Computed values

Calculations on Ti4NbN3 [No. 63] with r2SCAN meta-GGA yield a total magnetic moment per atom of 0.00 μ_B/atom.